DFT results

At the r2SCAN meta-GGA level, Rh$_9$WTa$_2$ (space group P4/mmm, #123) shows a mean Bader charge (Ta) of 1.59 e, a mean Bader charge (W) of 1.13 e and a mean Bader charge (Rh) of -0.48 e.
According to r2SCAN meta-GGA, Cr$_4$FeCuSe$_4$S$_4$ (space group F-43m, #216) has an other spins edge below the valence band top of 0.41 eV and an other spins edge above the conduction band bottom of 0.62 eV.
According to r2SCAN meta-GGA, Rh2S3 (space group R-3c) has a mean Bader charge (Rh) of 0.62 e and a mean Bader charge (S) of -0.41 e.
At the r2SCAN meta-GGA level, MnNiZnGa (space group F-43m) shows a nearest neighbours (Mn–Zn) of 2.56 Å, a nearest neighbours (Ni–Ga) of 2.56 Å and a nearest neighbours (Ni–Zn) of 2.56 Å.
At the r2SCAN meta-GGA level, BiTi4S8 (space group C2) shows a nearest neighbours (Ti–S) of 2.40 Å and a nearest neighbours (Bi–S) of 2.68 Å.
According to r2SCAN meta-GGA, monoclinic dysprosia (space group C2/m, #12) has an electron mass (at 35° from c) of 0.79 m_e, an electron mass (along b) of 1.3 m_e and an electron mass (at 35° from the normal to the bc plane) of 1.5 m_e.
At the r2SCAN+rVV10 level, Bi$_2$Pb$_2$Te$_4$S (space group P-3m1, #164) shows a mean Bader charge (Pb) of 0.90 e, a mean Bader charge (Bi) of 0.79 e, a mean Bader charge (Te) of -0.58 e and a mean Bader charge (S) of -1.04 e.
At the r2SCAN meta-GGA level, PdNbSi (space group P2$_1$/m, #11) shows a resistivity times mean free path along worst axis of 38.5 ×10⁻¹⁶ Ω m².